At the r2SCAN meta-GGA level, MnW2Co3Pt3Ni3 (P-1) shows a formation energy of -0.12 eV/atom.